Calculated properties

GdPuO4 (I41/amd) / r²SCAN+U / closest Pu–O contact distance: 2.27 Å / closest Gd–O contact distance: 2.37 Å
Zr2Ni6Ge (P-3m1) / r2SCAN / closest Ni–Ge contact distance: 2.35 Å / closest Zr–Ni contact distance: 2.68 Å
C10H8Cl2O4 (P-1) / r²SCAN+rVV10 / closest C–H contact distance: 1.08 Å / closest C–O contact distance: 1.21 Å / closest C–C contact distance: 1.38 Å / closest C–Cl contact distance: 1.72 Å
ZrNbGe2Sb2 (P4mm) / r2SCAN / closest Ge–Ge contact distance: 2.67 Å / closest Nb–Ge contact distance: 2.77 Å / closest Zr–Ge contact distance: 2.87 Å / closest Nb–Sb contact distance: 2.91 Å / closest Zr–Sb contact distance: 2.94 Å
ZrIrIn (P-62m) / r2SCAN / closest Ir–In contact distance: 2.71 Å / closest Zr–Ir contact distance: 2.90 Å
ZnScInS3 (Cmcm) / r2SCAN / closest Zn–S contact distance: 2.28 Å / closest Sc–S contact distance: 2.60 Å / closest In–S contact distance: 3.18 Å
C8H16O5Sn (C2/c) / r²SCAN+rVV10 / closest H–O contact distance: 0.98 Å / closest H–C contact distance: 1.09 Å / closest C–O contact distance: 1.25 Å / closest Sn–C contact distance: 2.14 Å
Cs2AgPmCl6 (Fm-3m) / r²SCAN+rVV10 / closest Ag–Cl contact distance: 2.69 Å / closest Pm–Cl contact distance: 2.69 Å / closest Cs–Cl contact distance: 3.81 Å
LaTiIr2Zn (I-4m2) / r2SCAN / closest Ir–Zn contact distance: 2.57 Å / closest Ti–Ir contact distance: 2.57 Å / closest La–Ir contact distance: 3.18 Å
Pd5AlSn (P4/mmm) / r2SCAN / closest Pd–Sn contact distance: 2.68 Å / closest Pd–Al contact distance: 2.71 Å / closest Pd–Pd contact distance: 2.71 Å
NiCu4Al5 (C2/m) / r2SCAN / closest Cu–Al contact distance: 2.38 Å / closest Ni–Al contact distance: 2.44 Å
Rb2K2V2O7 (C2/m) / r2SCAN / closest V–O contact distance: 1.68 Å / closest Rb–O contact distance: 2.72 Å / closest K–O contact distance: 2.78 Å